Calculated properties

Ta5Nb3N8 (Amm2); TM; volume per atom 10.6 Å³ per atom
Ag3 F7 Fe1 (Cmmm, #65); r2SCAN; maximum distance from Fe to its first-shell neighbors 1.951 Å
Bi1 Cu1 Se1 Te1 (R-3m, #166); rev-vdW-DF2; ΔH<sub>f</sub> -0.16 eV/atom
Mg2Zn3S2Te3 (R3m); PET-MAD-S 1.6 (machine-learned potential); c<sub>44</sub> 12.57 GPa; VRH Poisson's ratio 0.335; polycrystalline P-wave velocity 4.099 km s⁻¹; speed of sound (shear waves, polycrystal) 2.044 km s⁻¹; elastic Debye temperature θ<sub>D</sub> 229.3 K